Simulation summary

With r2SCAN+D3(BJ), we obtain for a two-dimensional (2D) nanosheet of ordered InSe<sub>0.5</sub>S<sub>0.5</sub> (remark: doubtful: it includes the strain energy of another functional's geometry) an E<sub>f</sub> of -0.6 eV per atom.
With vdW-DF-cx, we obtain for a two-dimensional (2D) nanosheet of zinc aluminum sulfide (ZnAl<sub>2</sub>S<sub>4</sub>) (remark: doubtful: it includes the strain energy of another functional's geometry) an E<sub>f</sub> of -1.0 eV per atom.
With PET-OMat-S (machine-learned potential), we obtain for Au2Ni2Pd2InGe (P3m1) (1 + 1 superlattice) an E<sub>f</sub> of 0.1 eV per atom.
Calculations on Sc<sub>2</sub>InN<sub>3</sub> (P3m1, trigonal) with SevenNet-l3i5+D3(BJ) (machine-learned potential) yield an E<sub>f</sub> of -1.1 eV per atom.
Calculations on Al<sub>3</sub>PAsSb (Cm, monoclinic) with DFT-PBEsol yield an E<sub>f</sub> of -0.3 eV per atom.
With DFT-PBEsol, we obtain for CsLuS<sub>2</sub> (R-3m, rhombohedral) an E<sub>f</sub> of -1.9 eV per atom.
With PW91, we obtain for Nb<sub>2</sub>W<sub>4</sub>IrPt (Pm, monoclinic) (remark: doubtful: it includes the strain energy of another functional's geometry) an E<sub>f</sub> of -0.1 eV per atom.
With PET-OMat-S (machine-learned potential), we obtain for In<sub>2</sub>GaAlSb<sub>2</sub>As<sub>2</sub> (Pm, monoclinic) (SL with (m, n) = (1, 1)) an E<sub>f</sub> of -0.2 eV per atom.
With rSCAN, we obtain for Au<sub>2</sub>Bi<sub>2</sub>PNCl<sub>2</sub> (R3m, rhombohedral) (SL with (m, n) = (1, 1)) (remark: doubtful: it includes the strain energy of another functional's geometry) an E<sub>f</sub> of 0.2 eV per atom.
With DFT (LDA), we obtain for Ta<sub>2</sub>W<sub>2</sub>Se<sub>7</sub>S (Cm, monoclinic) (SL with (m, n) = (1, 1)) (remark: doubtful: it includes the strain energy of another functional's geometry) an E<sub>f</sub> of -0.7 eV per atom.
With PET-OMat-S (machine-learned potential), we obtain for KTlTeCl6 (R-3m) (2 + 2 superlattice) an E<sub>f</sub> of -1.2 eV per atom.
With SevenNet-l3i5+D3(BJ) (machine-learned potential), we obtain for InAlO<sub>3</sub> (P6<sub>3</sub>/mmc, hexagonal) an E<sub>f</sub> of -2.4 eV per atom.
With DFT-r2SCAN, we obtain for Mg<sub>2</sub>CdZnSe<sub>2</sub>S<sub>2</sub> (C2/m, monoclinic) (SL with (m, n) = (2, 2)) an E<sub>f</sub> of -1.1 eV per atom.
Calculations on Cu<sub>2</sub>InGaO<sub>4</sub> (P-6m2, hexagonal) (SL with (m, n) = (2, 2)) with DFT-PBE yield an E<sub>f</sub> of -1.2 eV per atom.
With DFT-PBE, we obtain for Ti<sub>2</sub>FeNiSn<sub>2</sub> (P-4m2, tetragonal) (SL with (m, n) = (1, 1)) an E<sub>f</sub> of -0.3 eV per atom.
Calculations on In3AsSb2 (P3m1) with PET-OMAD-S (machine-learned potential) yield an E<sub>f</sub> of -0.1 eV per atom.
With AM05, we obtain for SrAl4 (I4/mmm) (remark: doubtful: it includes the strain energy of another functional's geometry) an E<sub>f</sub> of -0.2 eV per atom.
Calculations on Na<sub>2</sub>Mg<sub>2</sub>SbAs (Pmma, orthorhombic) (SL with (m, n) = (1, 1)) with DFT-PBEsol yield an E<sub>f</sub> of -0.6 eV per atom.
With DFT-PBE, we obtain for GaAlS<sub>3</sub> (Cc, monoclinic) an E<sub>f</sub> of -0.9 eV per atom.
Calculations on ordered ZnTe<sub>0.5</sub>S<sub>0.5</sub> (Cm, monoclinic) with DFT-PBEsol yield an E<sub>f</sub> of -0.5 eV per atom.
Calculations on Pt<sub>2</sub>NiPdSi<sub>2</sub> (P-4m2, tetragonal) (SL with (m, n) = (1, 1)) with DFT (LDA) yield an E<sub>f</sub> of -0.7 eV per atom.
With revTPSS, we obtain for Ti<sub>2</sub>PdPtGeSi (P-4m2, tetragonal) (SL with (m, n) = (2, 2)) an E<sub>f</sub> of -0.7 eV per atom.
Calculations on BaNi<sub>2</sub>AsP (Cmmm, orthorhombic) (SL with (m, n) = (1, 1)) with MACE-MPA-0 (machine-learned potential) yield an E<sub>f</sub> of -0.7 eV per atom.
Calculations on B3 aluminium arsenide with SevenNet-0 (machine-learned potential) yield an E<sub>f</sub> of -0.5 eV per atom. Measurements on AlAs (F-43m) find a formation enthalpy of -120 kJ/mol.